Calculated properties

orthorhombic Ra3Ge2Si2Se (Pnma) by HSE06 → calculated band gap 1.83 eV
monoclinic V3Au2AgO12 (C2/c) by r²SCAN+U → compression modulus 22 GPa
monoclinic Nb5SbSe3(10-1) surface (Cm) by RPBE → RPBE ΔE_ads(*H) 0.07 eV
NaSr2Ti3ON5 (P4/nmm) by r²SCAN → modulus of rigidity 42 GPa, Young modulus 112 GPa
tetragonal Bi2Ni8Nb2K (I4/mmm) by r²SCAN → modulus of rigidity 40 GPa, Young modulus 102 GPa
monoclinic Zn9Mg2GeF24 (C2/m) by HSE06 → net spin moment 0.00 μ_B/atom
hexagonal ReB2(10-10) surface by r²SCAN → surface energy σ 3.38 J m⁻²
orthorhombic Ga2NiO4(121) surface (Imma) by r²SCAN → surface energy σ 1.65 J m⁻²
cubic TiNi2O4 (Fd-3m) by r²SCAN+U → FM stabilisation energy against the most favourable competing order 1 meV per magnetic atom
GaCr3O6 (I41/amd) by HSE06 → volume per atom 10.6 Å³/atom
orthorhombic SnAu4Co4Mn5 (Cmmm) by r²SCAN → compression modulus 146 GPa
monoclinic YO2H by r²SCAN → ρ 4.58 g/cm3, energy relative to the most stable decomposition products -25 meV atom⁻¹, cohesive energy (E_coh) 5.90 eV atom⁻¹
triclinic Y5Ge4Se14(1-11) surface (P1) by r²SCAN+rVV10 → surface energy σ 0.60 J m⁻²
rhombohedral BiAlB2O6 (R-3) by r²SCANh → calculated E_g^dir 5.74 eV, ρ 5.81 g/cm3, energy relative to the most stable decomposition products 8 meV atom⁻¹
cubic BiTl2RbSe3 (P2_13) by r²SCAN+rVV10 → net spin moment 0.00 μ_B/atom
orthorhombic NiSi (Pmmn) by r²SCAN → ΔH_f -0.41 eV atom⁻¹; vs observed: NiSi (Pnma): formation enthalpy = -20.5 kcal/mol (298 K)
monoclinic MoSnO4F2 (P2_1/m) by HSE06 → calculated band gap 4.33 eV
orthorhombic In4NiLa (Cmcm) by r²SCAN → net spin moment 0.00 μ_B/atom
orthorhombic BeTa4Si3As4 (Amm2) by r²SCAN → ΔH_f -0.50 eV atom⁻¹
La3Y3O8(NO3)2 (P-1) by r²SCAN → surface energy weighted by Wulff facet area fractions 0.33 J m⁻², area fraction of the dominant facet family in the Wulff shape 38 %, flatness of the equilibrium crystal habit 1.26, elongation of the Wulff shape 1.85, sphericity Ψ of the equilibrium particle shape 0.78, nanoparticle formation energy (size 5 nm) -2.602 eV atom⁻¹
tetragonal Al2CdF8 (P4_2/n) by r²SCAN+rVV10 → ΔH_f -3.43 eV atom⁻¹
trigonal Mo7Al3N12 (P312) by r²SCAN → compression modulus 279 GPa
triclinic ordered Sn0.5Ge0.5OF2 (P-1) by HSE06 → calculated E_g^dir 4.26 eV, calculated SOC-corrected band gap 4.16 eV, ρ 4.97 g/cm3, energy relative to the most stable decomposition products 70 meV atom⁻¹
elpasolite BiNaCs2Br6(110) surface, another cut by r²SCAN+rVV10 (remark: may be polar) → surface energy σ 0.62 J m⁻²